Calculations on the (010) surface of VTaSe₄ [Cmmm] (t_film = 8.9 Å) with PBE yield an average distance from each atom to its closest neighbor of 2.475 Å, a slab thickness between the outermost nuclei of 8.418 Å and a closest atom–atom distance of 2.420 Å.
With PBE, we obtain for the (010) surface of GeZrO₄ [P2₁/m] (t_film = 3.7 Å) an average distance from each atom to its closest neighbor of 1.830 Å, a slab thickness between the outermost nuclei of 2.474 Å and a closest atom–atom distance of 1.788 Å.
Calculations on the (001) surface of SnGeO4 [P21/c] (7.4 Å film) with PBEsol yield an average distance from each atom to its closest neighbor of 1.884 Å, a slab thickness between the outermost nuclei of 6.785 Å and a closest atom–atom distance of 1.796 Å.
Calculations on an isolated sheet of ordered Sn₀.₅Si₀.₅STe₀.₇₅Se₀.₂₅ with PBE yield an average distance from each atom to its closest neighbor of 2.501 Å, a thickness d from the bottommost to the topmost atom of 3.283 Å, an a of 7.047 Å, a b-axis lattice constant of 13.39 Å, an average bond length from Se to its 3 closest atoms of 2.564 Å and an average bond length from Te to its 3 closest atoms of 2.870 Å.
With PBE, we obtain for the (11-20) surface of ordered Cd₀.₂₅Zn₀.₇₅O [P3m1] (t_film = 5.0 Å) an average distance from each atom to its closest neighbor of 1.945 Å, a slab thickness between the outermost nuclei of 3.732 Å and a closest atom–atom distance of 1.875 Å.
With LDA, we obtain for the (11-20) surface of scandium aluminate [R3c] (t_film = 7.5 Å) an average distance from each atom to its closest neighbor of 1.882 Å, a slab thickness between the outermost nuclei of 6.582 Å and a closest atom–atom distance of 1.792 Å.
With PBEsol, we obtain for the (11-20) surface of ZrNbC₂ [R-3m] (t_film = 4.8 Å) an average distance from each atom to its closest neighbor of 2.183 Å, a slab thickness between the outermost nuclei of 3.164 Å and a closest atom–atom distance of 2.147 Å.
Calculations on the (001) surface of MgTiN₂ [Pnma] (t_film = 3.6 Å) with PBE yield an average distance from each atom to its closest neighbor of 1.901 Å, a slab thickness between the outermost nuclei of 1.817 Å and a closest atom–atom distance of 1.809 Å.
Calculations on the (010) surface of HfMoSi [Pnma] (t_film = 6.9 Å) with PBEsol yield an average distance from each atom to its closest neighbor of 2.554 Å, a slab thickness between the outermost nuclei of 5.459 Å and a closest atom–atom distance of 2.482 Å.
Calculations on the (100) surface of SrPd₂As₂ [I4/mmm] (t_film = 8.9 Å) with PBE yield an average distance from each atom to its closest neighbor of 2.642 Å, a slab thickness between the outermost nuclei of 7.094 Å and a closest atom–atom distance of 2.498 Å.
With PBEsol, we obtain for the (010) surface of HfO2 [P21212] (7.7 Å film) an average distance from each atom to its closest neighbor of 1.997 Å, a slab thickness between the outermost nuclei of 6.966 Å and a closest atom–atom distance of 1.918 Å.
Calculations on the (010) surface of FeB-type HfSi [Pnma] (3.8 Å film) with PBEsol yield an average distance from each atom to its closest neighbor of 2.561 Å, a slab thickness between the outermost nuclei of 2.145 Å and a closest atom–atom distance of 2.437 Å.
Calculations on the (11-20) surface of NiAs-type chromium antimonide (t_film = 6.0 Å) with PBE yield an average distance from each atom to its closest neighbor of 2.694 Å, a slab thickness between the outermost nuclei of 3.996 Å and a closest atom–atom distance of 2.689 Å.
Calculations on the (010) surface of AuCuSn₈ [C222] (t_film = 11.6 Å) with PBEsol yield an average distance from each atom to its closest neighbor of 2.736 Å, a slab thickness between the outermost nuclei of 8.585 Å and a closest atom–atom distance of 2.679 Å.
Calculations on the (110) surface of Zr₂CN [P4/mmm] (t_film = 11.5 Å) with PBEsol yield an average distance from each atom to its closest neighbor of 2.226 Å, a slab thickness between the outermost nuclei of 9.293 Å and a closest atom–atom distance of 2.135 Å.
Calculations on the (11-20) surface of La₃LuO₆ [P3m1] (t_film = 7.7 Å) with PBE yield an average distance from each atom to its closest neighbor of 2.243 Å, a slab thickness between the outermost nuclei of 6.334 Å and a closest atom–atom distance of 2.086 Å.
Calculations on the (11-20) surface of ordered Mg₀.₇₅Zn₀.₂₅S [R-3m] (t_film = 9.1 Å) with PBEsol yield an average distance from each atom to its closest neighbor of 2.422 Å, a slab thickness between the outermost nuclei of 7.808 Å and a closest atom–atom distance of 2.277 Å.
With PBEsol, we obtain for the (11-20) surface of Zn5S3Se2 [R3m] (5.8 Å film) an average distance from each atom to its closest neighbor of 2.303 Å, a slab thickness between the outermost nuclei of 4.384 Å and a closest atom–atom distance of 2.239 Å.
Calculations on the (10-10) surface of InAlSe₃ [R32] (t_film = 3.9 Å) with PBE yield an average distance from each atom to its closest neighbor of 2.513 Å, a slab thickness between the outermost nuclei of 3.035 Å and a closest atom–atom distance of 2.417 Å.
Calculations on the (010) surface of PtPdGeSi [P2₁/m] (t_film = 3.6 Å) with PBE yield an average distance from each atom to its closest neighbor of 2.436 Å, a slab thickness between the outermost nuclei of 2.953 Å and a closest atom–atom distance of 2.394 Å.
With PBE+D3(BJ), we obtain for an isolated sheet of 1T-platinum diselenide (4L) an average distance from each atom to its closest neighbor of 2.522 Å, a thickness d from the bottommost to the topmost atom of 17.24 Å and a mean interlayer distance of 4.877 Å.
Calculations on the (110) surface of aluminum [Fm-3m] (t_film = 8.5 Å) with PBEsol yield an average distance from each atom to its closest neighbor of 2.796 Å, a slab thickness between the outermost nuclei of 6.988 Å and a closest atom–atom distance of 2.790 Å.
Calculations on an isolated sheet of ordered GaTe₀.₅Se₀.₅ [P3m1] (1 monolayer) with PBE+D3(BJ) yield an average distance from each atom to its closest neighbor of 2.519 Å, a thickness d from the bottommost to the topmost atom of 4.919 Å and an a of 3.933 Å.
With PBEsol, we obtain for the (100) surface of LaRhSi₃ [I4mm] (t_film = 6.4 Å) an average distance from each atom to its closest neighbor of 2.517 Å, a slab thickness between the outermost nuclei of 4.367 Å and a closest atom–atom distance of 2.305 Å.